First-principles data

r²SCAN run on Cu2HgSeSiTe3 (No. 8), -3.6% strain along the [100] axis, no transverse cell relaxation (remark: without LO-TO splitting) finished: top optical phonon = 387 cm-1
r²SCAN run on MnCoSi4 (P4/mmm) finished: density of states within about 0.2 eV of the Fermi level = 0.500 states/eV per atom, spin polarisation near the Fermi level = -68.54 %, largest spin moment on one atom = 0.693 μB
r²SCAN+SOC run on Au4In2Sn3BiSb2 (I-42m) finished: density of states within about 0.4 eV of the Fermi level = 0.405 states/eV per atom, energy of mixing from Au2InSn2Sb and Au2InBi2Sb in the P-4m2 structure = -3.374 meV/atom
MACE-MPA-0 (machine-learned potential) run on NiAs-type ScTe (P63/mmc), +1% biaxial strain in the (11-20) plane (remark: without LO-TO splitting) finished: top optical phonon = 172 cm-1
r²SCAN run on C2CdN4Zn (No. 166), m/n superlattice, m = 1, n = 1 finished: volume = 11.9 Å³/atom
GGA-PBEsol run on Al3AsGa2P4 (No. 44), biaxially strained by +2.4% in the (010) plane finished: energy relative to the unstrained cell = 12.65 meV/atom, mean in-plane stress, positive in tension = 3.967 GPa
DD-RSH-CAM+SOC run on As4Cs3H4Rb (No. 1), at 1 gigapascals finished: calculated band gap = 1.82 eV
HSE run on potassium yttrium ruthenium hydride KYRuH6 (No. 216) finished: volume = 10.7 Å³/atom